| crystal | space group | system | theory | result |
|---|---|---|---|---|
| W₆PtAg | #200 | - | DFT (r2SCAN) | density of states within about 0.2 eV of the Fermi level 0.864 states/eV per atom |
| PtAl₃ | #59 | - | DFT-PBEsol | density of states within about 0.2 eV of the Fermi level 0.415 states/eV per atom |
| TiWO₅ | #38 | - | optB88-vdW | density of states within about 0.2 eV of the Fermi level 0.112 states/eV per atom |
| Ga₂SnTe₄ | #12 | - | TM | density of states within about 0.2 eV of the Fermi level 0.304 states/eV per atom |
| NbCuRhAl | P4mm | - | DFT (LDA) | density of states within about 0.2 eV of the Fermi level 0.636 states/eV per atom; mean Fermi velocity 3.938 10⁵ m/s |
| L21 Rh₂CuSn | - | - | hybrid DFT (HSE06) | density of states within about 0.2 eV of the Fermi level 0.293 states/eV per atom; mean Fermi velocity 7.095 10⁵ m/s |
| YNi4Cu | F-43m | - | LDA (VWN) | density of states within about 0.2 eV of the Fermi level 1.089 states/eV per atom |
| Ni5Al | Cmmm | -3% uniaxial strain along [001] | MS-B86bl | density of states within about 0.2 eV of the Fermi level 0.728 states/eV per atom; spin polarisation near the Fermi level -45.03 %; largest spin moment on one atom 0.474 μB |
| CaNiCu | #74 | - | r²SCAN+rVV10 | density of states within about 0.2 eV of the Fermi level 0.336 states/eV per atom |
| V₃S₅Se | #8 | - | optB88-vdW | density of states within about 0.2 eV of the Fermi level 0.553 states/eV per atom |
| Rh₂CuAl₃ | #123 | - | DFT-PBEsol | density of states within about 0.2 eV of the Fermi level 0.232 states/eV per atom; shear modulus (Hill average) 95.45 GPa; Young's modulus (Hill average) 243.5 GPa; elastic constant C11 291.5 GPa; elastic constant C12 128.1 GPa; elastic constant C13 135.2 GPa |
| L12 Ni₃Ge | - | [111] axis strained by +1.6%, remaining dimensions unchanged | r²SCAN-L | density of states within about 0.2 eV of the Fermi level 0.630 states/eV per atom; mean Fermi velocity 1.414 10⁵ m/s; energy relative to the unstrained cell 2.825 meV/atom; uniaxial stress, positive in tension 5.156 GPa |
| Co₃AgC | #221 | - | HSEsol | density of states within about 0.2 eV of the Fermi level 0.160 states/eV per atom; spin polarisation near the Fermi level 16.82 %; largest spin moment on one atom 1.980 μB |
| SrPdPt₂O₆ | #65 | - | DFT (LDA) | density of states within about 0.2 eV of the Fermi level 0.157 states/eV per atom |
| Zr2Zn2GaSn | P-6m2 | - | HSEsol | density of states within about 0.2 eV of the Fermi level 0.225 states/eV per atom |
| Au5Ag | P-62m | - | r²SCAN+SOC | density of states within about 0.2 eV of the Fermi level 0.287 states/eV per atom |
| Ba₂As | #225 | - | DFT (LDA) | density of states within about 0.2 eV of the Fermi level 1.753 states/eV per atom; mean Fermi velocity 2.612 10⁵ m/s; Drude plasma energy (mean over directions) 3.401 eV; resistivity times mean free path, ρλ (mean over directions) 14.56 10⁻¹⁶ Ω m² |
| Heusler LuCu₂In | #225 | - | hybrid DFT (HSE06) | density of states within about 0.2 eV of the Fermi level 0.259 states/eV per atom; mean Fermi velocity 8.823 10⁵ m/s |
| TiTa₂Si₂ | #127 | - | DFT (LDA) | density of states within about 0.2 eV of the Fermi level 0.281 states/eV per atom |
| HgNi | Pm-3m | - | rev-vdW-DF2 | density of states within about 0.2 eV of the Fermi level 0.638 states/eV per atom; mean Fermi velocity 5.278 10⁵ m/s |
| ZrAg5O3 | P31m | - | PBEsol+SOC | density of states within about 0.2 eV of the Fermi level 0.153 states/eV per atom |
| Cu₄SnSb | #123 | same cell size and shape as Ag₄SnSb | hybrid DFT (HSE06) | density of states within about 0.2 eV of the Fermi level 0.269 states/eV per atom |
| BaNiZn | #187 | - | hybrid DFT (HSE06) | density of states within about 0.2 eV of the Fermi level 0.438 states/eV per atom; mean Fermi velocity 4.709 10⁵ m/s |
| niobium diselenide (NbSe₂) | #166 | - | rVV10 | density of states within about 0.2 eV of the Fermi level 0.665 states/eV per atom; mean Fermi velocity 4.096 10⁵ m/s |
| TiMoS₂Te₂ | #156 | +3% shear deformation between [112̄0] and [0001] | SCAN+rVV10 | density of states within about 0.2 eV of the Fermi level 0.246 states/eV per atom; energy relative to the unstrained cell -0.101 meV/atom; shear stress 0.304 GPa |
| SrMg2Cu | R3m | on the lattice of SrMg2Pt | WC | density of states within about 0.2 eV of the Fermi level 0.657 states/eV per atom; mean Fermi velocity 5.545 10⁵ m/s |
| Zr5Ni3 | P4/mmm | - | WC | density of states within about 0.2 eV of the Fermi level 1.058 states/eV per atom |
| Nb2Ti2CN | Pm | on the lattice of Hf2Ti2CN | hybrid DFT (HSE06) | density of states within about 0.2 eV of the Fermi level 0.383 states/eV per atom |
| BaHfSb₂ | #166 | same cell size and shape as BaHfAs₂ | DFT (r2SCAN) | density of states within about 0.2 eV of the Fermi level 0.190 states/eV per atom; mean Fermi velocity 7.168 10⁵ m/s |
| MoSiB₄ | #191 | same cell size and shape as MoAlB₄ | hybrid DFT (HSE06) | density of states within about 0.2 eV of the Fermi level 0.395 states/eV per atom |
| CuPbBi | #216 | - | TASK | density of states within about 0.2 eV of the Fermi level 0.202 states/eV per atom; mean Fermi velocity 5.272 10⁵ m/s |
| RuGa₂Al₆ | #189 | - | AM05 | density of states within about 0.2 eV of the Fermi level 0.280 states/eV per atom |